DFT results

Within r2SCAN+U, MgNiO2 (R-3m) is found to have a density of 5.18 g/cm³ and an energy above competing phases of 10 meV/atom.